{"compound": "Ti2PbBaO6(011) surface", "space_group": "No. 38", "method": "r2SCAN+rVV10", "remark": "may be polar", "surface energy σ [J/m^2]": 1.54}
{"compound": "GaRuAc2(001) surface", "space_group": "No. 38", "method": "r2SCAN+rVV10", "surface energy σ [J/m^2]": 0.69}
{"compound": "ThAs", "space_group": "Fm-3m", "system": "(100) surface", "method": "r²SCAN", "surface energy σ [J/m^2]": 0.86}
{"compound": "PtBaSi3(103) surface", "space_group": "No. 107", "method": "r²SCAN", "surface energy σ [J/m^2]": 0.89}
{"compound": "HfSb2(010) surface", "space_group": "No. 58", "method": "r²SCAN", "surface energy σ [J/m^2]": 0.88}
{"compound": "AuCa4Si3(001) surface", "space_group": "No. 38", "method": "r²SCAN", "surface energy σ [J/m^2]": 0.55}
{"compound": "Rh3Ac2Li(10-11) surface", "space_group": "No. 166", "method": "r²SCAN", "surface energy σ [J/m^2]": 0.93}
{"compound": "Ti2ScAs3Se6(0001) surface", "space_group": "No. 162", "method": "r²SCAN", "surface energy σ [J/m^2]": 0.06}
{"compound": "SiSeS(011) surface", "space_group": "No. 24", "method": "r2SCAN+rVV10", "surface energy σ [J/m^2]": 0.78}
{"compound": "PdBa3O(100) surface", "space_group": "No. 62", "method": "r2SCAN+rVV10", "surface energy σ [J/m^2]": 0.46}
{"compound": "ThSb2", "space_group": "P4/nmm", "system": "(001) surface", "method": "GGA-PBE", "surface energy σ [J/m^2]": 0.55}
{"compound": "Nb5Si3(110) surface", "space_group": "No. 140", "method": "GGA-PBE", "surface energy σ [J/m^2]": 2.50}
{"compound": "ordered Zr0.5Ti0.5O(11-20) surface", "space_group": "No. 174", "method": "r²SCAN", "surface energy σ [J/m^2]": 1.77}
{"compound": "AgPd2Ca2(001) surface", "space_group": "No. 71", "method": "r²SCAN", "surface energy σ [J/m^2]": 0.90}
{"compound": "InNaSi2O6 pyroxene(11-1) surface", "method": "r2SCAN+rVV10", "surface energy σ [J/m^2]": 1.11}
{"compound": "Cu7Pd(110) surface", "space_group": "No. 229", "method": "GGA-PBE", "surface energy σ [J/m^2]": 1.30}